Computed values

orthorhombic Al6RuMo4B4 in Immm by r2SCAN meta-GGA => net spin moment 0.00 μ_B/atom
rhombohedral CrInO3 in R-3 by r2SCAN meta-GGA => bulk modulus B 201 GPa
rhombohedral Ga3Zn3Mo in R-3m by r2SCAN meta-GGA => transport spin polarisation P_t (negative for minority spin) 0.00 %, smallest principal value of the plasma frequency tensor 5.11 eV, ħω_p (largest principal component) 5.81 eV, resistivity scaling figure of merit ρ_0 × λ 11.9 10⁻¹⁶ Ω m², ρλ along the best axis 10.2 10⁻¹⁶ Ω m², ρλ along the worst axis 13.1 10⁻¹⁶ Ω m²
tetragonal Mn2NH in I-42d by r2SCAN meta-GGA => net spin moment 0.00 μ_B/atom
orthorhombic Be2BPN4 in Pmn21 by HSE06 hybrid DFT => computed bandgap 6.11 eV
hexagonal NiMg2O3 in P63/mmc by r2SCAN+U => net spin moment 0.00 μ_B/atom
sulvanite-type Cu3TaSe4 in P-43m, carriers: holes by a thermal average over PBEsol's bands (fitted to HSE06's, with spin-orbit coupling) => hole transport effective mass m*_σ from HSE06 bands 0.792 m_0
half-Heusler AuLiSb by phonons alone in r2SCAN, at 300 K => electron MFP at 300 K from r²SCAN 9.7 nm
BaGa4Te7 in Pmn21 by r2SCAN+rVV10 => ρ_calc 5.53 g cm⁻³, E_compound − E_competing phases 24 meV per atom, energy of cohesion 3.34 eV per atom
IrGaSi in Aea2, temperature: 300 by Boltzmann equation in PET-MAD, on a structure that the potential relaxed and DFT didn't => MLIP-BTE fraction of phonon thermal conductivity arising from intermode tunneling at 300 K 6.00 %, proportion of heat-carrying phonon scattering due to 4-phonon interactions at 300 K (Peierls-Boltzmann equation, machine-learning force field) 3.0 %, thermal-conductivity-weighted median phonon mean free path at 300 K from the BTE with a machine-learning interatomic potential 45.3 nm, BTE-calculated a-axis lattice thermal conductivity κ_L at T = 300 K using a machine learning potential (MLP) 4.32 W/m-K, κ_L along b at 300 K (BTE, MLIP) 4.58 W/m-K, c-axis phonon thermal conductivity κ_ph at T = 300 K (Boltzmann transport equation, MLFF) 4.30 W/m-K
triclinic V3TaO7 in P1 by r2SCAN+U => ρ_calc 6.20 g cm⁻³, E_compound − E_competing phases 27 meV per atom
GeSi in R-3m by Boltzmann equation in r2SCAN => proportion of κ_L due to wave-like phonon tunnelling at 300 K (Boltzmann equation, r2SCAN) 0.12 %, lattice thermal conductivity anisotropy ratio κ_max/κ_min at 300 K (BTE, r2SCAN) 1.12, minimum over directions of the lattice thermal conductivity κ_l at 300 K from r2SCAN Boltzmann transport 81.32 W/m-K, average phonon broadening relative to mode frequency at 300 K from the BTE with the r2SCAN functional 0.33 %, isotropic average of the lattice thermal conductivity at 300 K at the r2SCAN level 88.1 W/m-K
CaInB3O7 in Cmm2 by r2SCAN meta-GGA => mean atomic volume 9.0 Å3/atom
tetragonal In10Li5As in P4/mmm by r2SCAN+rVV10 => mean atomic volume 21.6 Å3/atom
rhombohedral In2SbTe in R-3m by r2SCAN+rVV10 => bandwidth of hyperbolic dispersion 0.00 eV, CIELAB chroma C*_ab 6, lightness index L* 84, a* value -6, b* (yellowness/blueness) 1, lowest of the three principal plasma energies 5.44 eV
Re6IrB3 in P63mc, (11-22) surface by r2SCAN meta-GGA => γ_surf 3.38 J/m²